formula & system & method & remark & initial-state Ga 1s binding-energy shift (relative to its element's mean in the defect-free film) [eV] & initial-state Ga 1s binding-energy shift (relative to the same atom without the defect) [eV] \\
\hline
a-InGaZnO4 obtained at a quenching rate of 270 K ps⁻¹ & Ga atom (bonded to 4 O; 3.21 Å from the defect) at an O vacancy holding one H (charge -1; as H on metal; the missing O was bonded to 2 In and 1 Ga; nearest metals Zn at 1.5 Å, In at 1.9 Å, Zn at 2.1 Å, Zn at 2.6 Å and Ga at 3.0 Å) & r²SCAN & not checked against measurements; a learned potential made the glass; metals trap two of the electrons, and in HSE06 such forms are almost never as stable as charge +1; includes a lasting rearrangement of the glass; without the cell's charged background, about 0.2 eV higher per unit of positive charge; with the core hole its sign may differ & 0.10 & -0.01 \\
Ga2O3 (amorphous) & Ga atom (bonded to 5 O; to 4 O without the defect; 3.35 Å from the defect) at an O vacancy (charge 0; the missing O was bonded to 3 Ga; nearest metals Ga at 1.2 Å, Ga at 1.9 Å, Ga at 2.5 Å, Ga at 3.3 Å and Ga at 3.4 Å) & r²SCAN & not checked against measurements; a learned potential made the glass; includes a lasting rearrangement of the glass; with the core hole its sign may differ & 0.59 & 0.40 \\
amorphous In-Ga-O with In:Ga = 1:1 & Ga atom (with a share of the trapped electrons; neighbours O at 1.90, 1.90, 2.02 and 2.18 Å; nearest metal In at 2.65 Å; 1.71 Å from the defect) at an O vacancy holding one H (charge -1; as H on metal; the missing O was bonded to 1 In and 2 Ga; nearest metals In at 1.5 Å, Ga at 1.7 Å, Ga at 2.7 Å, Ga at 3.5 Å and In at 3.7 Å) & r²SCAN & not checked against measurements; a learned potential made the glass; metals trap two of the electrons, and in HSE06 such forms are almost never as stable as charge +1; without the cell's charged background, about 0.2 eV higher per unit of positive charge; with the core hole its sign may differ & 0.14 & 0.20 \\
amorphous Ga-Zn-O with Ga:Zn = 5:1 & Ga atom (bonded to 4 O; 3.99 Å from the defect) at interstitial H (charge -1; as a hydroxyl; nearest metals Zn at 2.4 Å, Ga at 2.4 Å, Ga at 2.9 Å, Ga at 3.1 Å and Ga at 3.6 Å) & r²SCAN & not checked against measurements; a learned potential made the glass; metals trap two of the electrons, and in HSE06 such forms are almost never as stable as charge +1; includes a lasting rearrangement of the glass; without the cell's charged background, about 0.2 eV higher per unit of positive charge; with the core hole its sign may differ & 0.28 & 0.08 \\